Calculated properties

[r2SCAN+D3(BJ)] Y4Zr3O12 (space group P-1), P substituting for O (site 1 of 6), 1 in 24: calculated largest eigenvalue gap in the neighborhood of the Fermi level = 1.977 eV, calculated gap between the highest occupied and lowest unoccupied levels = 1.039 eV
[HSE06+D3] Zr2TiSe6 (space group P-31m, #162), ultrathin sheet, 2 monolayers: calculated Eg = 0.77 eV
[DFT (LDA)] ordered PtS0.5Se1.5 (space group P3m1, #156), bromine substitutional on selenium (Br_Se) (site 1 of 3), x_Br = 16.7% (remark: doubtful: it relaxed to a cell whose proportions differ from the given one's by over 8%): mean density of states in a window of roughly ±0.4 eV centred on EF = 0.363 states/eV per atom
[vdW-DF3-opt1] Al3AsSb2 (space group Pm, #6), silicon substitutional on aluminum (Si_Al) (site 4 of 6), substitution level 1/12 (remark: doubtful: it includes the strain energy of another functional's geometry): substitution energy = 1.55 eV
[DFT (PBEsol)] lanthanum aluminum germanide (space group P6_3/mmc, #194), neutral aluminum-on-germanium antisite (Al_Ge), 48-atom simulation cell (remark: doubtful): mean density of states in a window of roughly ±0.4 eV centred on EF = 0.310 states/eV per atom
[DFT (PBEsol)] CaPdIn (space group P31m, #157), gold substitutional on palladium (Au_Pd) (next to 3 Ca and 6 In), substitution level 1/9: mean density of states in a window of roughly ±0.4 eV centred on EF = 0.494 states/eV per atom
[DFT (r2SCAN)] FrNa2P (space group Pmmn), Sb substituting for P, 1 in 8: a-axis length = 5.030 Å, length of lattice vector b = 7.125 Å, lattice parameter c = 7.535 Å, average bond length at the dopant site (6 nearest neighbors) = 3.149 Å, relative change in volume per atom = 2.946 %
[PBEsol+DMFT] Co21Ga2B6 (space group Fm-3m, #225), carbon substitutional on boron (C_B), substitution level 1/6: largest lasting magnetic moment of any d shell in the paramagnetic regime = 0.667 μB, largest instantaneous d-shell moment m_inst = 1.620 μB
[DD-r2SCANH] ordered Al0.5In0.5Br3 (space group C2, #5): calculated Eg = 5.15 eV
[SCAN+rVV10] TaIr2 (space group Cmmm, #65) (remark: doubtful: it includes the strain energy of another functional's geometry): formation enthalpy = -0.75 eV atom⁻¹
[DFT (PBEsol)] Rh3Pt (space group Pm-3m, #221), silver substitutional on rhodium (Ag_Rh), substitution level 1/24: substitution energy = 0.81 eV
[GAM] Ba2Pt5Ga4 (space group Fmmm): mean density of states in a window of roughly ±0.4 eV centred on EF = 0.407 states/eV per atom
[B1WC] KAsSe2 (space group Cc), Cl substituting for Se (site 2 of 4), 1 in 16: total magnetic moment per cell = 1 μB, highest spin moment of any atom = 0.227 μB
[HSE06+D3(BJ)] Hf2ZrNbS8 (space group Pm, #6), neutral sulfur vacancy (V_S) (site 1 of 8), 24-atom simulation cell: mean density of states in a window of roughly ±0.4 eV centred on EF = 0.285 states/eV per atom
[M05-2X] Mg2Cd3HgTe6 (space group P-4m2): calculated largest eigenvalue gap in the neighborhood of the Fermi level = 3.792 eV, calculated gap between the highest occupied and lowest unoccupied levels = 3.792 eV
[DFT (r2SCAN)] ordered Co3Si0.5Ge1.5 (space group Cm, #8): mean density of states in a window of roughly ±0.4 eV centred on EF = 0.469 states/eV per atom, enthalpy of mixing ΔH_mix from the P-3m1 end members Co3Si2 and Co3Ge2 = 8.529 meV per atom
[hybrid DFT (HSE06)] VPd12 (space group Im-3): ν (Hill average) = 0.369
[DFT (r2SCAN)] Ti4O5 (space group I4/m), Br substituting for O (4-fold site), 1 in 20: substitution energy = 5.59 eV
[DFT (PBEsol)] MgMo4Ir5 (space group P4/mmm): elastic constant C33 = 387.7 GPa, elastic constant C44 = 190.9 GPa, ν (Hill average) = 0.258, polycrystalline longitudinal sound velocity = 5.582 km/s, S-wave velocity of the polycrystalline material = 3.187 km/s, Debye temperature ΘD from the average sound velocity = 431.3 K
[PET-OMat-S (machine-learned potential)] TiRuPtAl (space group P4mm): bulk modulus K = 196 GPa
[DFT (r2SCAN)] double perovskite MgLa2IrO6 (010), film thickness 8.4 Å: highest spin moment of any atom = 0.507 μB
[PET-OMat-S (machine-learned potential)] CoMnS3 (010) (space group P2_1/m, #11), film thickness 9.8 Å: surface energy = 0.64 J/m²
[rVV10] FeWO4Cl (space group P4/nmm, #129) (remark: not the ground state): calculated largest eigenvalue gap in the neighborhood of the Fermi level = 0.569 eV, calculated gap between the highest occupied and lowest unoccupied levels = 0.569 eV
[DFT (r2SCAN)] Ni2InSn (space group Pmm2, #25), neutral indium vacancy (V_In) (next to 2 In, 6 Ni and 1 Sn), 24-atom simulation cell: average outward breathing displacement of the defect's nearest neighbours = -0.052 Å, largest host-atom relaxation distance = 0.297 Å
[DFT (LDA)] MgCd2Ga (space group Cmcm, #63) (remark: doubtful: it includes the strain energy of another functional's geometry): formation enthalpy = -0.05 eV atom⁻¹
[DFT (PBEsol)] BeZnS2 (space group I-42d, #122), copper substitutional on zinc (Cu_Zn), substitution level 1/8 (remark: doubtful: the moment doesn't fit the electron count, so bands are partly filled on this k-mesh): total magnetic moment per cell = 0.794 μB, highest spin moment of any atom = 0.269 μB
[PET-OMat-S (machine-learned potential)] V5Tl (space group Cmmm): formation enthalpy = 0.19 eV atom⁻¹
[hybrid DFT (HSE06)] KYRuH6 (space group F-43m), neutral Y-on-Ru antisite, 72-atom cell, from the pure elements: defect formation enthalpy ΔHf = 3.02 eV
[hybrid DFT (HSE06)] SrAu2In (10-10) (space group P6_3/mmc, #194), film thickness 4.1 Å: mean density of states in a window of roughly ±0.2 eV centred on EF = 0.425 states/eV per atom
[SOGGA] Nb2CN (space group Imm2, #44): average volume per atom = 10.9 A^3/atom
[DFT (PBEsol)] Sc4C3 (space group I-43d, #220), arsenic substitutional on scandium (As_Sc), substitution level 1/16: substitution energy = 2.48 eV
[hybrid DFT (HSE06)] CdZn5S3Se3 (space group R3), neutral Se vacancy, 24-atom cell: calculated largest eigenvalue gap in the neighborhood of the Fermi level = 2.109 eV, calculated gap between the highest occupied and lowest unoccupied levels = 2.109 eV